DFT-PBEsol predicts that Co5Ni (P4/mmm) has a bulk modulus of 245 GPa.

SCAN+rVV10 gives Ag2Te2Se (C2/m) a volume of 25.5 Å³ per atom.

DFT-r2SCAN predicts that Pd$_3$TiSi$_8$ (No. 221) (remark: without LO-TO splitting) has a top optical phonon of 376 cm⁻¹.

TASK predicts that GaSnAgF$_6$ (No. 143) (remark: doubtful) has a mean electron mass of 0.95 electron masses.

r2SCAN+rVV10 predicts that ordered Ta$_{0.5}$Nb$_{0.5}$As (No. 7) (remark: doubtful: it includes the strain energy of another functional's geometry) has an energy of mixing from TaAs and NbAs in the I41md structure of -0.992 meV/atom.

PET-OMat-S (machine-learned potential) predicts that ordered Mg$_{0.25}$Zn$_{0.75}$S (No. 215) has a volume of 20.9 Å³ per atom.

DFT-r2SCAN predicts that SnHfCa$_2$O$_6$ (No. 12) has a mean distance from the Ca site to its 5 nearest neighbours of 2.409 Å.

DFT-PBEsol predicts that ordered CdSnP$_{0.5}$Sb$_{1.5}$ (No. 5) has a calculated band gap of 0.00 eV.

DFT-PBEsol gives NiIrMo$_2$ (No. 123) an elastic constant C13 of 225.8 GPa, an elastic constant C33 of 468.7 GPa, an elastic constant C44 of 185.5 GPa, a Drude plasma energy (mean over directions) of 6.112 eV, a Drude plasma energy (in the basal plane) of 6.515 eV and a Drude plasma energy (along c) of 5.214 eV.

DFT-HSE06 gives InAgMg$_2$Se$_4$ (No. 121) a mean electron mass of 0.17 electron masses.

DFT-r2SCAN gives Cs$_2$PoI$_6$ (No. 87) (under biaxial strain of +1.5% in the (001) plane) a calculated band gap of 1.82 eV.

DFT-r2SCAN gives Ta3VRh4 (I4/mmm) a lattice constant a of 5.648 Å, a lattice constant c of 7.575 Å, a density of 13.82 g/cm³ and a mean distance to the nearest neighbour of 2.752 Å.

DFT (LDA) predicts that LaAu2ZnGa (I-4m2) (on the lattice of SrAu2ZnGa) has a density of states within about 0.2 eV of the Fermi level of 0.663 states/eV per atom.

r2SCAN+SOC gives Ir$_2$TaSc (No. 6) a volume of 16.4 Å³ per atom.

PBEsol+DMFT gives CoScC$_2$ (No. 38) a calculated band gap of 0.00 eV.

PBE0 gives GaAl2As3 (I-4m2) (-2% uniaxial strain along [001]) (remark: doubtful: the k-mesh, or the interpolation on it, may be too coarse) a calculated smallest direct gap of 2.558 eV.